| Formula | Symmetry | System | Method | Remark | Result |
|---|---|---|---|---|---|
| HfAgZn | I4mm | (100) surface, 7.6 Å film | hybrid DFT (HSE06) | doubtful: it includes the strain energy of another functional's geometry | surface energy γ 1.62 J m-2 |
| NaAgC2(110) | P4/mmm | 13.1 Å thick film | PBEsol+D3(BJ) | - | E_vac − E_VBM 5.40 eV |
| Y3AgZn2(101) | P4/mmm | 13.4 Å thick film | DFT (r2SCAN) | - | avg. NN distance rNN 3.027 Å; vertical distance between the film's topmost and bottommost nuclei 12.25 Å; separation of the closest pair of atoms 2.931 Å |
| Rb2NiBr5 | I4mm | (100) surface, 11.1 Å film | DFT (PBEsol) | - | surface energy γ 0.13 J m-2 |
| MnNiSn(110) | F-43m | 10.2 Å thick film | DFT (r2SCAN) | - | surface energy γ 1.30 J m-2 |
| Cu3TaNbO8 | P1 | - | hybrid DFT (HSE06) | not the ground state | net spin moment 0.23 Bohr magnetons per atom |
| lanthanum orthoantimonate(001) | C2/c | 6.1 Å thick film | DFT (PBEsol) | - | calculated smallest direct gap 2.070 eV |
| MgPd6Ag5 | C2/m | neutral Pd vacancy (next to 6 Ag, 2 Mg and 4 Pd), 36-atom cell | DFT (PBEsol) | - | density of states within about 0.4 eV of the Fermi energy 0.482 states/eV per atom |
| Ta4Rh5In(101) | P4/mmm | 8.5 Å thick film | hybrid DFT (HSE06) | - | density of states within about 0.2 eV of the Fermi energy 0.572 states/eV per atom |
| pyrite-type palladium pernitride | Pa-3 | substitutional sodium impurity at the palladium site (NaPd), site fraction 1/8 | DFT (r2SCAN) | - | cell length a 5.120 Å; average bond length at the dopant site (6 nearest neighbors) 2.385 Å |
| RuCo2PtAl4(11-20) | R-3m | 4.1 Å thick film | DFT (PBEsol) | - | density of states within about 0.2 eV of the Fermi energy 1.155 states/eV per atom; spin polarisation in the vicinity of the Fermi level -46.91 %; highest spin moment of any atom 0.701 μ_B |
| La3Rh2In3 | P-62m | - | DFT (PBEsol) | - | cell volume per atom 24.7 Å³/atom |
| HfPtPdCu(100) | I-4m2 | 7.9 Å thick film | DFT (r2SCAN) | - | density of states within about 0.2 eV of the Fermi energy 0.780 states/eV per atom |
| Ca3AlO | Pm-3m | substitutional sodium impurity at the calcium site (NaCa), site fraction 1/24 | r2SCAN+SOC | - | density of states within about 0.4 eV of the Fermi energy 0.518 states/eV per atom |
| ordered MnAu5Al0.5In0.5 | I4/mmm | - | DFT (PBEsol) | doubtful: the cell and its end members may not have kept one structure | enthalpy of mixing ΔH_mix from the P4/mmm end members MnAu5In and MnAu5Al 27.22 meV/atom |
| FeCoNi3(11-20) | R3m | 8.6 Å thick film | DFT (LDA) | doubtful: it includes the strain energy of another functional's geometry | surface energy γ 3.39 J m-2 |